Q: What does r2SCAN ΔSCF on HSE06 geometries give for an added Si atom (bonded to 4 O at 1.60 to 1.68 Å; 2.2 Å into the amorphous InGaZnO4 from the interface) at Si on Ga's site with added H (charge +2; 2.2 Å into the amorphous InGaZnO4 from the interface) in a stack of amorphous Al2O3 on amorphous InGaZnO4 (remark: atoms' shifts narrowly missed their lab check; one small model of the interface; includes a wider rearrangement of the stack)?
A: The core-level Si 2p binding energy (from the valence band maximum of amorphous InGaZnO4, calibrated to one measured line) is 100.64 eV.